Calculated properties

* CdZnCl₂Br₂ (Cm), under biaxial strain of +3% in the (100) plane: r²SCAN calculated E_gap 3.38 eV